Calculated properties

Formula & Symmetry & Case & Method & Remark & Calculated energy gap [eV] & observed \\
\hline
YSc2InN4 & I4/mmm & -4.5% uniaxial strain along [110] & DFT-PBEsol & - & 0.43 & - \\
rhombohedral AsBiSe2Te & R3m, rhombohedral & - & GW (G0W0 from PBE) & - & 0.65 & - \\
monoclinic AlAs3In2 & Cc, monoclinic & +2% equibiaxial strain in (010), other strain components zero & DFT-PBEsol & doubtful: the gap is so narrow that the bands may be crossed or inverted & 0.05 & - \\
K2Se & Fm-3m & on the lattice of Rb2Se & WC & - & 2.08 & - \\
tetragonal O6Pb2TaTi & P4/mmm, tetragonal & +0.5% uniaxial strain parallel to [100] & DFT (LDA) & - & 0.00 & - \\
YNi2P2 & I4/mmm & on the lattice of YNi2Si2 & DFT-PBE & - & 0.00 & - \\
orthorhombic K2NbO6Sb & Pmm2, orthorhombic & under biaxial strain of -3% in the (100) plane & DFT (r2SCAN) & - & 1.92 & - \\
GeSb2Se4 & - & sheet, uniaxial ΔL/L_0 = +1% along the in-plane direction orthogonal to a shortest lattice vector & DFT (LDA) & - & 0.00 & - \\
cubic CdCuSb & F-43m, cubic & - & PBE+D3 & - & 0.00 & - \\
trigonal Al3Ga5Se8 & P3m1, trigonal & applied [1-100]–[0001] shear of +3.38% & HSE06@PBE & - & 1.58 & - \\
wurtzite zinc(II) sulfide & P63mc, hexagonal & - & HSE06@PBE & - & 3.48 & band gap = 3.91 eV (2H, 2 K, gap at Gamma) \\
orthorhombic silicon dioxide & C2221, orthorhombic & +2% uniaxial strain parallel to [001] & DFT-PBEsol & - & 5.48 & unstrained SiO2 (amorphous): band gap = 8.9 eV (approximate) \\